Computed values

BeZnS2 (Cm) / HSEsol / theoretical smallest direct gap 4.293 eV
monoclinic CuIn5Se8 (C2), point defect Va_Se^{0} (site 3 of 4), 28-atom cell, from the pure elements / r²SCAN (remark: doubtful: it includes the strain energy of another functional's geometry) / formation energy 1.59 eV
orthorhombic Ir3Ru (Fmmm) / PBEsol+DMFT / largest lasting moment of a d shell in the paramagnet 0.095 μB / largest instantaneous moment of a d shell 1.563 μB / mass enhancement of the quasiparticles 1.060
CuAl2-type Ta2Ni (I4/mcm), Li substituting for Ni, 12.5% Li / HSE / density of states within about 0.4 eV of the Fermi level 0.701 states/eV per atom
Ga6AlAs4Sb3 (Cm), neutral Al-on-Sb antisite (site 2 of 3), 42-atom cell / GGA-PBEsol / mean outward shift of the defect site's first shell of neighbours -0.127 Å / largest shift of a host atom 0.161 Å
aluminum, (001) slab, 10.0 Å film / r²SCAN / work function 4.37 eV [experimental value: work function 4.41 eV (fcc, (001) face)]
monoclinic BaPt2InSn (P2_1/m) / r²SCAN / lattice constant a 4.890 Å / lattice constant b 4.706 Å / lattice constant c 10.61 Å / density 10.36 g/cm³ / mean distance to the nearest neighbour 2.813 Å / β of the conventional cell 92.45 °
monoclinic Ag2Cu3Al (P2/m) / HSE12 / theoretical band gap 0.00 eV
trigonal SrMn2F6 (P-31m), (10-11) slab, 14.0 Å film / HISS / theoretical band gap 5.50 eV
CsICl6 (R-3m), (11-20) surface, 15.0 Å film / mBEEF (remark: doubtful: it includes the strain energy of another functional's geometry) / surface energy 0.06 J/m2
tetragonal Cd3ZnTe4 (I-42m) / Stillinger-Weber (force field) / elastic constant C44 23.95 GPa / Poisson's ratio (Hill average) 0.305 / longitudinal speed of sound in a polycrystal 3.520 km/s / transverse speed of sound in a polycrystal 1.865 km/s / elastic Debye temperature 194.5 K
monoclinic Sr2UCu2S5 (C2/m), (010) slab, 3.9 Å film / r²SCAN / largest spin moment on one atom 1.919 μB
tetragonal In4Sn5 (I4/mmm) / r²SCAN / lattice constant a 10.24 Å / lattice constant c 4.611 Å
orthorhombic TaAsTe (Immm), (001) slab, 12.9 Å film / BLYP (remark: doubtful) / density of states within about 0.2 eV of the Fermi level 0.647 states/eV per atom
TaWMo3 (I4mm), Zr substituting for W, 1 in 5 / r²SCAN / lattice constant a 3.189 Å / lattice constant c 16.00 Å / mean distance from the doped site to its 8 nearest neighbours 2.794 Å / change in volume per atom 1.117 %
stannite CZTS, point defect Ru_Sn, 1 in 4 / PET-OMat-S (machine-learned potential) / substitution energy 1.44 eV
monoclinic lanthanum titanium trioxide (C2/m) / optB86b-vdW / density of states within about 0.2 eV of the Fermi level 0.273 states/eV per atom
trigonal Sn3S5Se (P31m), freestanding sheet, 1 layer / HSE06+D3 / mean distance to the nearest neighbour 2.571 Å / height between the outermost atoms 3.053 Å / lattice constant a 6.363 Å
tetragonal La4YCu5 (P4/mmm), point defect K_La (14-fold site), 25% K / LDA / density of states within about 0.4 eV of the Fermi level 0.893 states/eV per atom
L12 MnPt3 (Pm-3m), Li substituting for Mn, 1 in 8 / r²SCAN / lattice constant a 3.901 Å / mean distance from the doped site to its 12 nearest neighbours 2.748 Å / change in volume per atom -0.608 %
elpasolite Rb2NaCrF6, (110) slab, 11.9 Å film / r²SCAN / electron affinity 2.36 eV
cubic BaMoO3, point defect Cd_Mo, 1 in 8 / r²SCAN (remark: doubtful) / substitution energy 1.91 eV
orthorhombic Fe3Co2Pt4Ni (Pmm2) / r²SCAN / density of states within about 0.2 eV of the Fermi level 0.669 states/eV per atom / spin polarisation near the Fermi level -57.54 % / largest spin moment on one atom 3.301 μB
CrB-type niobium monoboride (Cmcm), point defect Ga_B, 1 in 14 / r²SCAN / lattice constant a 3.332 Å / lattice constant b 8.812 Å / lattice constant c 3.208 Å / mean distance from the doped site to its 2 nearest neighbours 2.111 Å / change in volume per atom 3.115 %